Calculated properties

compound	symmetry	system	theory	remark	result
TiAl3	I4/mmm	dissolved Be, rich limits set by the pure elements or spontaneous vacancies, ignoring other compounds	optB86b-vdW on r²SCAN geometries	the same calculation in r2SCAN missed its lab check; this route is in doubt	equilibrium activation energy for diffusion by the Al vacancy mechanism, relative to its most stable site (Ti-rich limit) 2.87 eV; activation energy for Al-vacancy-mediated diffusion at equilibrium under Al-rich conditions, referenced to the most stable site 3.40 eV
Ni<sub>2</sub>Al<sub>3</sub>	P-3m1	Ta impurity, rich limits from the elemental reference phases or the onset of spontaneous vacancy formation, neglecting secondary compound phases	optB86b-vdW on r²SCAN geometries	the same calculation in r2SCAN missed its lab check	equilibrium activation energy for diffusion by the Al vacancy mechanism, relative to its most stable site (Ni-rich limit) 2.52 eV; activation energy for Al-vacancy-mediated diffusion at equilibrium under Al-rich conditions, referenced to the most stable site 3.55 eV
rhodium aluminide	Pm-3m	Cu impurity, rich limits from the elemental reference phases or the onset of spontaneous vacancy formation, neglecting secondary compound phases	PBEsol on r²SCAN geometries	the same calculation in r2SCAN missed its lab check	equilibrium activation energy for diffusion by the Al vacancy mechanism, relative to its most stable site (Rh-rich limit) 2.57 eV; activation energy for Al-vacancy-mediated diffusion at equilibrium under Al-rich conditions, referenced to the most stable site 5.58 eV
niobium trialuminide	I4/mmm	La impurity, rich limits from the elemental reference phases or the onset of spontaneous vacancy formation, neglecting secondary compound phases	DFT-r2SCAN	this method missed its lab check	equilibrium activation energy for diffusion by the Al vacancy mechanism, relative to its most stable site (Nb-rich limit) 3.05 eV; activation energy for Al-vacancy-mediated diffusion at equilibrium under Al-rich conditions, referenced to the most stable site 5.80 eV